cubic CdO (Pm-3m, No. 221), (310) slab; DFT (r2SCAN); surface energy per unit area 0.65 J/m2 [experiment: CdO (Fm-3m): mean surface energy 0.5 J/m² (rough surface enthalpy from heat of dissolution of powder, heat of solution calorimetry)]